First-principles data

With HSE03, we obtain for YbMg2Sb2 (P-3m1) (remark: 4f levels left out) a computed E_g (direct) of 1.859 eV.
Calculations on a slab model of the (110) surface of ordered K0.5Na0.5H (about 10 Å thick ({100} on the underlying cubic axes), with Ag for the outermost K) with LAK yield a computed E_g (direct) of 2.942 eV.